First-principles data

a-HfO₂ between two Ti₃AlC(001) contacts, Al atom (bonded to 8 Ti at 2.65 to 2.92 Å; in the electrode's outer plane) in a stack by PBEsol ΔSCF on r2SCAN geometries (remark: atoms' shifts narrowly missed their lab check; one small model of the interface; the stack's own moments are left out) → Al 2p binding energy relative to the Fermi level, calibrated to one measured line 72.13 eV
Al2O3 on Al0.25Ga0.75N(0001), mean line of the regular Al atoms inside the Al0.25Ga0.75N in a stack by r2SCAN ΔSCF on HSE06 geometries (remark: one small model of the interface; the glass has partly ordered) → Al 2p line position on the binding-energy scale (Al₀.₂₅Ga₀.₇₅N VBM at zero, calibrated to one measured line) 71.99 eV
amorphous Al2O3 between W(110) electrodes with 6.2 more O per nm², Al atom (bonded to 5 O at 1.80 to 1.93 Å; 3.0 Å into the amorphous Al2O3 from the electrode's outer plane) in a stack by r2SCAN ΔSCF (remark: atoms' shifts narrowly missed their lab check; one small model of the interface; the stack has a lower, rebuilt form; the oxide's binding energies are probably too high) → Al 2p binding energy relative to the Fermi level, calibrated to one measured line 74.93 eV
TiN(001)/a-Al₂O₃/TiN(001) MIM structure with 5.2 added oxygen atoms per nm², Al atom (bonded to 4 O at 1.76 to 1.87 Å; bonded to the added O; 3.2 Å into the amorphous Al2O3 from the electrode's outer plane) at interstitial O (2.1 Å into the amorphous Al2O3 from the electrode's outer plane) in a stack by r2SCAN ΔSCF (remark: atoms' shifts narrowly missed their lab check; one small model of the interface; the stack has a lower, rebuilt form; includes a wider rearrangement of the stack; atoms move off their sites; the oxide's binding energies are probably too high) → Al 2p binding energy relative to the Fermi level, calibrated to one measured line 74.65 eV
TaN(001)/a-Al₂O₃/TaN(001) MIM structure with 4.8 added oxygen atoms per nm², Al atom (bonded to 4 O at 1.85 to 1.99 Å; 1.6 Å from the defect's centre; 3.1 Å into the amorphous Al2O3 from the electrode's outer plane) at an O vacancy (2.0 Å into the amorphous Al2O3 from the electrode's outer plane) in a stack by PBEsol ΔSCF on r2SCAN geometries (remark: atoms' shifts narrowly missed their lab check; one small model of the interface; the stack has a lower, rebuilt form; a lower structure may be missing; the oxide's binding energies are probably too high) → Al 2p binding energy relative to the Fermi level, calibrated to one measured line 74.10 eV
Al₂O₃ on the Ga-terminated GaAs(001) surface, mean line of the regular Al atoms inside the amorphous Al2O3 in a stack by r2SCAN ΔSCF on HSE06 geometries (remark: one small model of the interface) → Al 2p line position on the binding-energy scale (GaAs VBM at zero, calibrated to one measured line) 74.91 eV
Pt(111)/amorphous Al₂O₃/Pt(111) stack, Al atom (bonded to 3 O at 1.74 to 1.83 Å and 1 Pt at 2.46 Å; 2.3 Å into the amorphous Al2O3 from the electrode's outer plane) in a stack by PBEsol ΔSCF on r2SCAN geometries (remark: atoms' shifts narrowly missed their lab check; one small model of the interface; the oxide's binding energies are probably too high) → Al 2p binding energy relative to the Fermi level, calibrated to one measured line 73.54 eV
amorphous Al2O3 between Mo(110) electrodes with 6.2 more O per nm², Al atom (bonded to 6 O at 1.87 to 2.09 Å; bonded to the added O; 3.3 Å into the amorphous Al2O3 from the electrode's outer plane) at interstitial O (3.5 Å into the amorphous Al2O3 from the electrode's outer plane) in a stack by r2SCAN ΔSCF (remark: atoms' shifts narrowly missed their lab check; one small model of the interface; the stack has a lower, rebuilt form; includes a wider rearrangement of the stack; the oxide's binding energies are probably too high) → Al 2p binding energy relative to the Fermi level, calibrated to one measured line 75.20 eV